orthorhombic Ba1 Ca5 O2 Si2 [Imm2, No. 44] by LDA (remark: doubtful: it includes the strain energy of another functional's geometry) -> alloy formation enthalpy from the Imma parent compounds Ca<sub>3</sub>SiO and Ba<sub>3</sub>SiO 66.64 meV atom⁻¹
Ba5CaSi2O2 [Imm2] by HSE06 (remark: doubtful: it includes the strain energy of another functional's geometry) -> alloy formation enthalpy from the Imma parent compounds Ca<sub>3</sub>SiO and Ba<sub>3</sub>SiO 36.42 meV atom⁻¹